Simulation summary

Within LDA, BaMgBi₂ (I4/mmm, #139) is found to have a volume of 32 Å³/atom.